Calculations on a 2D form of hafnium diselenide (R-3m) (4-layer stack) with SCAN yield an ionization potential (IP) of 5.82 eV.

With HSE06, we obtain for the (010) surface of SrCF (C2/m) (10.2 Å film) a computed electronic band gap of 4.48 eV.

With PBEsol, we obtain for the point defect S_O in Sc3GaO (Pm-3m) (1/7 substitution) a substitutional energy of 4.03 eV.

Calculations on MgSbSe3 (R-3) with PBEsol+D3 yield an enthalpy of formation of -0.50 eV per atom.